DFT results

TaZrW$_{2}$C$_{4}$ (P2/m) was studied in r2SCAN+SOC, where its electronic density of states near the Fermi level (within about 0.2 eV) equals 0.320 states/eV per atom.